Calculated properties

crystal & space group & theory & remark & enthalpy of mixing ΔH_mix from the Cm end members Si₃C₂ and Ge₃C₂ [meV/atom] \\
\hline
monoclinic SiGe₂C₂ & No. 8 & PET-OMAD-S (machine-learned potential) & doubtful: the cell and its end members may not have kept one structure & 78.77 \\
monoclinic SiGe₅C₄ & No. 8 & PET-OMAD-S (machine-learned potential) & doubtful: the cell and its end members may not have kept one structure & 53.34 \\